With PET-OMAD-S (machine-learned potential), we obtain for cesium tin phosphide (CsSnP) (P63mc, hexagonal) a formation energy of -0.36 eV/atom.

Calculations on RbAu3PI (P3m1, trigonal) with DFT-PBE yield a formation energy of -0.33 eV/atom.

With DFT-r2SCAN, we obtain for manganese cobalt nickel silicide (Mn2CoNiSi2) (P-6m2, hexagonal) ((1+1) SL) a theoretical band gap of 0.00 eV.

With rev-vdW-DF2, we obtain for a sheet of MoTe2 (two layers, turned 180°, Te over Mo) an ionization potential of 5.03 eV.

Calculations on yttrium aluminum nitride (Y2AlN3) (Immm, orthorhombic) with DFT-PBE yield a density of 5.301 g/cm³, a mean distance to the nearest neighbour of 2.243 Å, a lattice constant a of 3.266 Å, a lattice constant b of 4.835 Å, a lattice constant c of 9.793 Å and a mean distance from Al to its 6 nearest neighbours of 2.261 Å.

With r2SCAN+rVV10, we obtain for a 2D sheet of Cr2Se2Te (bilayer, 180° twist, Te on top of Cr) a largest spin moment on one atom of 3.255 μB.

With DFT (LDA), we obtain for Zn4P2IBr (P3m1, trigonal) ((1+1) SL) a formation energy of -0.41 eV/atom.

Calculations on In2Ga4AsPSb4 (P3m1) (1 + 1 superlattice) with PET-MAD-S 1.6 (machine-learned potential) yield a formation energy of -0.29 eV/atom.

Calculations on CsSnBrI2 perovskite (P4/mmm, tetragonal) with PET-OMAD-S (machine-learned potential) yield a volume of 43.2 Å³/atom.

With DFT-HSE06, we obtain for a sheet of LuTlPI (two layers, turned 180°, Tl over I) (remark: doubtful: the run may have ended in a false, metastable or unconverged electronic or spin state) a theoretical smallest direct gap of 2.923 eV.

Calculations on cobalt nickel germanide (CoNiGe4) (R-3m, rhombohedral) with DFT-PBEsol yield a density of states within about 0.4 eV of the Fermi level of 0.360 states/eV per atom.

Calculations on TaCrP2 (Imm2) with DFT-PBE yield a density of states within about 0.4 eV of the Fermi level of 0.588 states/eV per atom and a spin polarisation near the Fermi level of 8.02 %.